Simulation summary

As measured, V2AlC (MAX phase, P63/mmc) has a band gap of 0 eV (a metal, no gap). vdW-DF-cx predicts that V2AlC (R3m) has a calculated bandgap of 0.00 eV.